According to PET-OMAD-S (machine-learned potential), Ga8Bi4As3Sb (P3m1) has a heat of formation of -0.05 eV/atom.

According to TM, GaIn2BAs4 (I-42m) (remark: doubtful: it includes the strain energy of another functional's geometry) has a heat of formation of -0.04 eV/atom.

According to HSE06 hybrid DFT, CaSr4Ba (Amm2) has a heat of formation of 0.02 eV/atom.

At the rev-vdW-DF2 level, InMnI3 (C2/m) shows a heat of formation of -0.64 eV/atom.

According to r2SCAN meta-GGA, ZnSiSb2 (Pna2_1) has a heat of formation of -0.01 eV/atom.

At the DFT (PBEsol) level, SnNi6Ca2C (R-3m) shows a heat of formation of -0.24 eV/atom.

At the HSE06 hybrid DFT level, Cu4SiGeS6 (P1) (remark: doubtful: it includes the strain energy of another functional's geometry) shows a heat of formation of -0.49 eV/atom.

At the DFT (PBEsol) level, SnSrTeO6 (P312) shows a heat of formation of -1.90 eV/atom.

At the DFT-LDA level, Nb2S5 (C2/m) (remark: doubtful: it includes the strain energy of another functional's geometry) shows a heat of formation of -0.87 eV/atom.

At the r2SCAN meta-GGA level, AlCo8Ti3 (P3m1) (remark: doubtful) shows a heat of formation of -0.27 eV/atom.

In the lab, CrIBr2 (phase not stated) shows a formation enthalpy of -79 kcal/mol (298 K). At the rVV10 level, CrIBr2 (C2) (spins ferromagnetic) shows a heat of formation of -0.97 eV/atom.

At the optPBE-vdW level, BaSrAg2PSb (Imm2) (remark: doubtful: it includes the strain energy of another functional's geometry) shows a heat of formation of -0.77 eV/atom.